[SG4] La₂ScRhZn₂ (space group I4/mmm) (remark: doubtful: the cell and its end members may not have kept one structure): mixing energy relative to Sc₃RhZn₂ and La₃RhZn₂ in the P4/mmm structure = 62.58 meV/atom